monoclinic Bi2 O4 Zn1 [C2/m], (010) face, thickness t = 6.8 Å / DFT-r2SCAN / E_vac − E_VBM: 5.66 eV
orthorhombic K1 Na1 Pd1 Se2 [Cmc21], (110) face, thickness t = 14.3 Å / WC / E_vac − E_VBM: 3.53 eV
AgZn2BO4 [I-42m], (100) surface, 4.7 Å film / HSE03 / E_vac − E_VBM: 7.02 eV
orthorhombic dibarium silicide (Ba2Si) [Pnma], (010) face, thickness t = 7.9 Å / DFT-r2SCAN / E_vac − E_VBM: 2.20 eV